{"compound": "ordered Sn0.25Si0.75O2", "space_group": "Fmm2", "method": "rigid-ion Morse (force field)", "lowest optical phonon at the zone centre (negative if imaginary) [cm⁻¹]": -55.48}
{"compound": "Ag2PdSn", "space_group": "Pm", "method": "MACE-MPA-0 (machine-learned potential)", "lowest optical phonon at the zone centre (negative if imaginary) [cm⁻¹]": 44.36}